Calculated properties

amorphous InGaZnO4 of low density (5.53 g/cm³), O atom (bonded to 2 In and 1 Ga at 1.80 to 2.27 Å), defect-free, quenched sample 4 by HSE06 on r2SCAN geometries (remark: such values missed their lab check; a learned potential made the glass) → electric quadrupole coupling constant C_Q of the O-17 nucleus 5.34 MHz